Crystal	Symmetry	Case	Theory	Result
In$_3$AlP$_2$As$_2$	C2	-	HSEsol+SOC	atomic volume 24.9 Å3/atom
LaRhP	I41md	-2.4% uniaxial strain along [110]	MACE-MPA-0 (machine-learned potential)	lowest optical phonon frequency at Γ (imaginary shown as negative) 66.83 cm^-1